First-principles data

compound  symmetry  method  remark  ΔE_mix vs. P6/mmm MnCoGe2 and P6/mmm MnIrGe2 [meV per atom]
Mn3CoIr2Ge6  #65  MACE-MPA-0 (machine-learned potential)  doubtful: the cell and its end members may not have kept one structure  -22.05